When a Mg0.6Si0.4O1.02N0.25/4H-SiC stack is calculated with dielectric-dependent PBE0 (remark: a learned potential made the glass), the calculated insulator gap is 5.770 eV.
We ran r²SCAN+rVV10 on HfO2(110) [Fm-3m] (distorted by relaxation) on Al(110) [Fm-3m] (remark: it rests on a soft mode; an idealized interface; this method failed its lab check) and found that its inverse interface capacitance with relaxed ions is 1.2 m²/F and its added equivalent oxide thickness with relaxed ions is 0.4 Å.